First-principles data

## 4H-silicon carbide, Ga at the Si position neighboring interstitial F (Ga_Si–F_i), 4H polytype, charge -1, spin 1/2, on the hexagonal site of Si, about C1 symmetry, nucleus: Si with 1 F at 1.79 Å and 4 C at 1.89 to 1.94 Å, 1.89 Å from the atom with the most spin
PBEsol on HSE06 geometries results
remark: this charge is never the stable one; the isotropic part lacks core polarization
isotropic hyperfine interaction with the ²⁹Si nucleus: 17.9 MHz
anisotropic HF interaction constant b for ²⁹Si (defined by A∥ = a + 2b): 0.67 MHz